Relaxed structures from a DFT study of the reaction SiH2Cl* → SiH2* + Cl* (decomposition of an adsorbed fragment; the group's Cl moves to a surface Ge atom that is three or more bonds from its site, and its Si atom bonds to a surface Ge atom that is two bonds from its site) at the two atoms of one dimer (Ge-SiH2Cl and Ge-Cl) on otherwise clean Ge(001)-2×1, strained by −1.5% in its plane

They can include metastable forms and reference structures, such as a clean host or a free molecule. Learned potentials proposed many of the starting structures, and made any amorphous part.

A slab (Cl2Ge112H34Si), relaxed in r2SCAN+rVV10 with the first 64 atoms held:
149
Lattice="15.761 0 0 0 15.761 0 0 0 25" pbc="T T F"
H 1.97 0.81 6
H 5.91 0.81 6
H 9.851 0.81 6
H 13.791 0.81 6
H 1.97 3.13 6
H 5.91 3.13 6
H 9.851 3.13 6
H 13.791 3.13 6
H 1.97 4.751 6
H 5.91 4.751 6
H 9.851 4.751 6
H 13.791 4.751 6
H 1.97 7.07 6
H 5.91 7.07 6
H 9.851 7.07 6
H 13.791 7.07 6
H 1.97 8.691 6
H 5.91 8.691 6
H 9.851 8.691 6
H 13.791 8.691 6
H 1.97 11.01 6
H 5.91 11.01 6
H 9.851 11.01 6
H 13.791 11.01 6
H 1.97 12.631 6
H 5.91 12.631 6
H 9.851 12.631 6
H 13.791 12.631 6
H 1.97 14.951 6
H 5.91 14.951 6
H 9.851 14.951 6
H 13.791 14.951 6
Ge 1.97 1.97 7.013
Ge 5.91 1.97 7.013
Ge 9.851 1.97 7.013
Ge 13.791 1.97 7.013
Ge 1.97 5.91 7.013
Ge 5.91 5.91 7.013
Ge 9.851 5.91 7.013
Ge 13.791 5.91 7.013
Ge 1.97 9.851 7.013
Ge 5.91 9.851 7.013
Ge 9.851 9.851 7.013
Ge 13.791 9.851 7.013
Ge 1.97 13.791 7.013
Ge 5.91 13.791 7.013
Ge 9.851 13.791 7.013
Ge 13.791 13.791 7.013
Ge 0 1.97 8.442
Ge 3.94 1.97 8.442
Ge 7.88 1.97 8.442
Ge 11.821 1.97 8.442
Ge 0 5.91 8.442
Ge 3.94 5.91 8.442
Ge 7.88 5.91 8.442
Ge 11.821 5.91 8.442
Ge 0 9.851 8.442
Ge 3.94 9.851 8.442
Ge 7.88 9.851 8.442
Ge 11.821 9.851 8.442
Ge 0 13.791 8.442
Ge 3.94 13.791 8.442
Ge 7.88 13.791 8.442
Ge 11.821 13.791 8.442
Ge 11.866 7.863 9.849
Ge 7.828 0 9.881
Ge 3.985 3.943 9.879
Ge 7.859 3.944 9.868
Ge 11.854 3.946 9.891
Ge 15.732 3.942 9.866
Ge 3.948 7.875 9.862
Ge 7.836 7.882 9.867
Ge 15.714 7.88 9.873
Ge 3.979 11.829 9.861
Ge 7.862 11.829 9.855
Ge 11.904 11.831 9.85
Ge 15.757 11.823 9.864
Ge 3.963 15.754 9.877
Ge 11.817 15.751 9.886
Ge 15.7 15.759 9.873
Ge 1.974 3.947 11.213
Ge 9.841 3.976 11.247
Ge 1.95 7.872 11.219
Ge 9.862 7.856 11.171
Ge 1.991 11.799 11.222
Ge 9.891 11.877 11.153
Ge 1.946 15.75 11.21
Ge 9.809 15.732 11.267
Ge 13.755 -0.001 11.388
Ge 5.937 3.948 11.393
Ge 13.808 3.955 11.391
Ge 5.884 7.87 11.364
Ge 13.775 7.879 11.383
Ge 5.919 11.832 11.353
Ge 13.835 11.817 11.372
Ge 5.898 15.739 11.409
Ge 9.992 9.875 12.435
Ge 1.961 1.965 12.598
Ge 9.861 1.982 12.621
Ge 1.977 5.902 12.624
Ge 2.021 9.839 12.626
Ge 1.962 13.781 12.619
Ge 9.827 5.95 12.668
Ge 9.799 13.75 12.687
Ge 5.879 9.865 12.818
Ge 5.908 1.973 12.873
Ge 13.795 1.972 12.875
Ge 5.874 5.926 12.895
Ge 13.788 5.916 12.905
Ge 13.823 9.854 12.877
Ge 5.941 13.763 12.918
Ge 13.775 13.777 12.877
Ge 8.072 9.858 13.832
Ge 11.732 10.022 14.139
Ge 0.092 1.845 14.215
Ge 7.968 1.796 14.22
Ge 3.842 2.111 14.205
Ge 11.744 2.129 14.23
Ge 3.813 5.825 14.218
Ge 11.701 5.854 14.227
Ge 0.093 6.081 14.234
Ge 0.122 9.685 14.213
Ge 3.86 9.907 14.23
Ge 3.858 13.618 14.215
Ge 11.727 13.616 14.232
Ge 0.074 13.908 14.224
Ge 7.916 6.019 14.292
Ge 7.966 13.684 14.352
Ge 1.02 3.956 15.025
Ge 1.035 11.797 15.022
Ge 2.939 15.749 15.013
Ge 10.828 15.755 15.007
Ge 8.923 3.902 15.086
Ge 11.069 7.971 15.344
Ge 3.11 7.87 15.424
Ge 8.584 8.129 15.494
Ge 8.737 11.564 15.518
Ge 8.484 15.698 15.848
Ge 3.379 3.962 15.873
Ge 11.294 3.98 15.895
Ge 0.591 7.885 15.942
Ge 3.395 11.79 15.875
Ge 11.259 11.759 15.908
Ge 0.573 15.751 15.872
H 6.29 9.876 16.867
Si 7.771 9.875 17.002
Cl 4.131 7.806 17.382
Cl 11.874 8.046 17.381
H 8.146 9.824 18.441

A slab (Cl2Ge112H34Si), relaxed in r2SCAN+rVV10 with the first 64 atoms held:
149
Lattice="15.761 0 0 0 15.761 0 0 0 25" pbc="T T F"
H 1.97 0.81 6
H 5.91 0.81 6
H 9.851 0.81 6
H 13.791 0.81 6
H 1.97 3.13 6
H 5.91 3.13 6
H 9.851 3.13 6
H 13.791 3.13 6
H 1.97 4.751 6
H 5.91 4.751 6
H 9.851 4.751 6
H 13.791 4.751 6
H 1.97 7.07 6
H 5.91 7.07 6
H 9.851 7.07 6
H 13.791 7.07 6
H 1.97 8.691 6
H 5.91 8.691 6
H 9.851 8.691 6
H 13.791 8.691 6
H 1.97 11.01 6
H 5.91 11.01 6
H 9.851 11.01 6
H 13.791 11.01 6
H 1.97 12.631 6
H 5.91 12.631 6
H 9.851 12.631 6
H 13.791 12.631 6
H 1.97 14.951 6
H 5.91 14.951 6
H 9.851 14.951 6
H 13.791 14.951 6
Ge 1.97 1.97 7.013
Ge 5.91 1.97 7.013
Ge 9.851 1.97 7.013
Ge 13.791 1.97 7.013
Ge 1.97 5.91 7.013
Ge 5.91 5.91 7.013
Ge 9.851 5.91 7.013
Ge 13.791 5.91 7.013
Ge 1.97 9.851 7.013
Ge 5.91 9.851 7.013
Ge 9.851 9.851 7.013
Ge 13.791 9.851 7.013
Ge 1.97 13.791 7.013
Ge 5.91 13.791 7.013
Ge 9.851 13.791 7.013
Ge 13.791 13.791 7.013
Ge 0 1.97 8.442
Ge 3.94 1.97 8.442
Ge 7.88 1.97 8.442
Ge 11.821 1.97 8.442
Ge 0 5.91 8.442
Ge 3.94 5.91 8.442
Ge 7.88 5.91 8.442
Ge 11.821 5.91 8.442
Ge 0 9.851 8.442
Ge 3.94 9.851 8.442
Ge 7.88 9.851 8.442
Ge 11.821 9.851 8.442
Ge 0 13.791 8.442
Ge 3.94 13.791 8.442
Ge 7.88 13.791 8.442
Ge 11.821 13.791 8.442
Ge 3.958 0.001 9.87
Ge 7.825 0.001 9.875
Ge 15.698 0.001 9.872
Ge 3.985 3.933 9.856
Ge 7.879 3.941 9.867
Ge 11.868 3.949 9.887
Ge 15.75 3.937 9.862
Ge 3.945 7.88 9.861
Ge 7.832 7.879 9.862
Ge 11.858 7.881 9.864
Ge 15.707 7.88 9.871
Ge 3.983 11.827 9.855
Ge 7.878 11.821 9.864
Ge 11.872 11.814 9.883
Ge 15.749 11.825 9.859
Ge 11.835 15.758 9.871
Ge 1.943 0.005 11.209
Ge 9.83 0.007 11.221
Ge 1.995 3.944 11.213
Ge 1.944 7.878 11.222
Ge 9.841 7.861 11.197
Ge 1.991 11.821 11.212
Ge 9.866 11.805 11.248
Ge 5.929 3.897 11.338
Ge 9.864 3.948 11.259
Ge 5.929 11.861 11.335
Ge 5.885 0.013 11.391
Ge 13.759 0.006 11.39
Ge 13.828 3.926 11.374
Ge 5.885 7.876 11.354
Ge 13.772 7.875 11.397
Ge 13.829 11.834 11.376
Ge 1.968 1.973 12.62
Ge 9.827 1.963 12.641
Ge 1.973 5.908 12.634
Ge 9.92 9.788 12.628
Ge 1.973 9.854 12.625
Ge 1.967 13.793 12.614
Ge 9.853 13.79 12.637
Ge 9.91 5.961 12.66
Ge 5.876 5.87 12.764
Ge 13.809 5.884 12.847
Ge 5.866 9.888 12.76
Ge 13.827 9.873 12.841
Ge 5.931 1.972 12.879
Ge 13.77 1.971 12.87
Ge 5.907 13.797 12.852
Ge 13.791 13.795 12.863
Ge 7.906 5.806 14.106
Ge 7.901 9.907 14.1
Ge 0.07 1.837 14.216
Ge 7.988 1.889 14.231
Ge 3.868 2.11 14.214
Ge 11.723 2.138 14.234
Ge 3.898 5.744 14.205
Ge 11.771 5.73 14.215
Ge 0.082 6.04 14.234
Ge 0.092 9.708 14.237
Ge 3.888 10.004 14.2
Ge 11.776 9.98 14.192
Ge 3.86 13.663 14.211
Ge 11.743 13.693 14.237
Ge 0.081 13.924 14.22
Ge 7.943 13.98 14.234
Ge 2.96 0.008 15.015
Ge 10.812 0.034 15.032
Ge 0.987 3.934 15.024
Ge 3.041 7.872 14.958
Ge 0.988 11.82 15.023
Ge 8.925 11.92 15.039
Ge 8.145 7.859 15.317
Ge 8.739 3.904 15.42
Ge 11.72 7.865 15.398
Ge 11.294 11.81 15.843
Ge 0.582 0.002 15.858
Ge 8.432 0.045 15.874
Ge 3.377 3.933 15.872
Ge 11.27 3.954 15.922
Ge 0.676 7.872 15.858
Ge 3.377 11.827 15.857
Si 9.842 7.871 16.92
Cl 13.371 7.912 16.885
Cl 7.65 4.01 17.34
H 9.858 9.11 17.738
H 9.852 6.647 17.759

A slab (Cl2Ge112H34Si), relaxed in r2SCAN+rVV10 with the first 64 atoms held:
149
Lattice="15.761 0 0 0 15.761 0 0 0 25" pbc="T T F"
H 1.97 0.81 6
H 5.91 0.81 6
H 9.851 0.81 6
H 13.791 0.81 6
H 1.97 3.13 6
H 5.91 3.13 6
H 9.851 3.13 6
H 13.791 3.13 6
H 1.97 4.751 6
H 5.91 4.751 6
H 9.851 4.751 6
H 13.791 4.751 6
H 1.97 7.07 6
H 5.91 7.07 6
H 9.851 7.07 6
H 13.791 7.07 6
H 1.97 8.691 6
H 5.91 8.691 6
H 9.851 8.691 6
H 13.791 8.691 6
H 1.97 11.01 6
H 5.91 11.01 6
H 9.851 11.01 6
H 13.791 11.01 6
H 1.97 12.631 6
H 5.91 12.631 6
H 9.851 12.631 6
H 13.791 12.631 6
H 1.97 14.951 6
H 5.91 14.951 6
H 9.851 14.951 6
H 13.791 14.951 6
Ge 1.97 1.97 7.013
Ge 5.91 1.97 7.013
Ge 9.851 1.97 7.013
Ge 13.791 1.97 7.013
Ge 1.97 5.91 7.013
Ge 5.91 5.91 7.013
Ge 9.851 5.91 7.013
Ge 13.791 5.91 7.013
Ge 1.97 9.851 7.013
Ge 5.91 9.851 7.013
Ge 9.851 9.851 7.013
Ge 13.791 9.851 7.013
Ge 1.97 13.791 7.013
Ge 5.91 13.791 7.013
Ge 9.851 13.791 7.013
Ge 13.791 13.791 7.013
Ge 0 1.97 8.442
Ge 3.94 1.97 8.442
Ge 7.881 1.97 8.442
Ge 11.821 1.97 8.442
Ge 0 5.91 8.442
Ge 3.94 5.91 8.442
Ge 7.881 5.91 8.442
Ge 11.821 5.91 8.442
Ge 0 9.851 8.442
Ge 3.94 9.851 8.442
Ge 7.881 9.851 8.442
Ge 11.821 9.851 8.442
Ge 0 13.791 8.442
Ge 3.94 13.791 8.442
Ge 7.881 13.791 8.442
Ge 11.821 13.791 8.442
Ge 11.86 7.864 9.848
Ge 11.896 11.835 9.847
Ge 7.823 0 9.878
Ge 15.698 0.001 9.869
Ge 3.997 3.943 9.877
Ge 7.861 3.939 9.87
Ge 11.853 3.947 9.889
Ge 15.733 3.941 9.87
Ge 3.948 7.872 9.858
Ge 7.833 7.878 9.861
Ge 15.712 7.877 9.866
Ge 3.993 11.83 9.859
Ge 7.863 11.825 9.857
Ge 15.759 11.823 9.863
Ge 3.963 15.758 9.877
Ge 11.815 15.755 9.88
Ge 1.942 0 11.209
Ge 1.986 3.941 11.211
Ge 9.855 7.836 11.17
Ge 1.948 7.88 11.216
Ge 2.002 11.819 11.216
Ge 9.892 11.857 11.161
Ge 9.843 3.957 11.254
Ge 9.808 15.733 11.254
Ge 13.753 0.008 11.38
Ge 5.943 3.943 11.398
Ge 13.803 3.947 11.395
Ge 5.88 7.866 11.353
Ge 13.777 7.865 11.375
Ge 5.926 11.848 11.36
Ge 13.827 11.827 11.365
Ge 5.892 15.751 11.409
Ge 9.977 9.85 12.443
Ge 1.963 1.97 12.616
Ge 9.839 1.963 12.638
Ge 1.951 5.909 12.623
Ge 2 9.849 12.627
Ge 1.959 13.793 12.619
Ge 9.813 5.932 12.675
Ge 9.772 13.751 12.665
Ge 5.889 9.852 12.768
Ge 13.855 9.852 12.816
Ge 13.8 13.792 12.843
Ge 5.904 1.972 12.875
Ge 13.781 1.971 12.866
Ge 5.895 5.926 12.873
Ge 13.763 5.912 12.881
Ge 5.925 13.779 12.902
Ge 8.056 9.866 13.844
Ge 11.779 9.851 14.091
Ge 0.073 1.842 14.218
Ge 7.953 1.837 14.243
Ge 3.849 2.109 14.224
Ge 11.736 2.126 14.243
Ge 3.843 5.781 14.218
Ge 11.689 5.801 14.225
Ge 0.06 6.058 14.231
Ge 0.104 9.72 14.221
Ge 3.902 9.989 14.226
Ge 3.851 13.66 14.216
Ge 11.728 13.779 14.174
Ge 0.072 13.93 14.227
Ge 7.907 6.021 14.322
Ge 7.951 13.826 14.341
Ge 2.947 0.002 15.023
Ge 0.967 3.951 15.022
Ge 2.966 7.894 15.021
Ge 0.986 11.827 15.027
Ge 10.775 0.055 15.069
Ge 8.904 3.923 15.099
Ge 11.093 7.89 15.352
Ge 11.011 11.773 15.377
Ge 8.607 8.138 15.476
Ge 8.516 11.633 15.461
Ge 0.568 0.008 15.866
Ge 3.346 3.946 15.864
Ge 11.287 3.968 15.89
Ge 0.584 7.891 15.876
Ge 3.371 11.828 15.864
Ge 8.414 15.751 15.908
Si 7.886 9.872 17.046
H 6.395 9.841 17.081
Cl 11.913 7.933 17.381
Cl 11.848 11.798 17.396
H 8.405 9.881 18.439
